Computed values

SrRuFeGe2 (space group I-4m2)
functional: HSE06
density of states within about 0.4 eV of the Fermi level: 0.303 states/eV per atom
spin polarisation near the Fermi level: 19.28 %
largest spin moment on one atom: 3.027 μB

FeSi-type AlPt, Bi incorporated on the Pt sublattice, sublattice concentration 1/16
functional: HISS
density of states within about 0.4 eV of the Fermi level: 0.184 states/eV per atom

Au₄BiInSb₂ (space group I4/mmm), Ag incorporated on the Bi sublattice, sublattice concentration 1/4
functional: GAM
density of states within about 0.4 eV of the Fermi level: 0.482 states/eV per atom

AgF₆Pt (space group R3̄), neutral missing F atom, 32-atom simulation cell
functional: r2SCAN
density of states within about 0.4 eV of the Fermi level: 0.634 states/eV per atom

Al₂As₃BIn₂N₂ (space group Pm)
functional: r2SCAN
density of states within about 0.4 eV of the Fermi level: 0.130 states/eV per atom

N₂TiZr (space group I4₁/amd), neutral Ti-on-Zr antisite, 32-atom simulation cell
functional: PBEsol
density of states within about 0.4 eV of the Fermi level: 0.422 states/eV per atom

Pt3Ni5Ge5Si3 (space group Cm), neutral Ge vacancy (site 2 of 4), 32-atom cell
functional: N12
remark: doubtful: the average over energy may be far from the value at the Fermi level itself, and can even change the other way
density of states within about 0.4 eV of the Fermi level: 0.345 states/eV per atom

In₅TaTi₆ (space group Cmmm), Sn incorporated on the In sublattice (site 1 of 3), doped with 6.67% tin
functional: BEEF-vdW
density of states within about 0.4 eV of the Fermi level: 0.975 states/eV per atom

CuGa₂Ti₆ (space group P6̄2m)
functional: HSE06
density of states within about 0.4 eV of the Fermi level: 0.722 states/eV per atom

Ba₂CuNi (space group R3m), neutral Cu-on-Ni antisite, 28-atom simulation cell
functional: PBEsol
density of states within about 0.4 eV of the Fermi level: 0.838 states/eV per atom

LaNi₄Sc (space group F4̄3m), Zr incorporated on the Sc sublattice, sublattice concentration 1/4
functional: r2SCAN
density of states within about 0.4 eV of the Fermi level: 0.687 states/eV per atom

Al₄CoNiRu₂ (space group P4/mmm)
functional: r2SCAN
density of states within about 0.4 eV of the Fermi level: 0.255 states/eV per atom

LaSn2Sb (space group P4/mmm), Cd substituting for Sb, 1 in 8
functional: HSE06
density of states within about 0.4 eV of the Fermi level: 0.493 states/eV per atom

Ca₂In₈Pd (space group P4/mmm), Ti incorporated on the Ca sublattice, doped with 12.5% titanium
functional: r2SCAN
density of states within about 0.4 eV of the Fermi level: 0.419 states/eV per atom

Ba8Sr6Ir (space group R-3), Rb substituting for Ba (12-fold site), 1 in 16
functional: r2SCAN
density of states within about 0.4 eV of the Fermi level: 1.208 states/eV per atom

C₂InNb₄Si (space group P6̄m2), neutral missing In atom, 32-atom simulation cell
functional: HISS
density of states within about 0.4 eV of the Fermi level: 0.341 states/eV per atom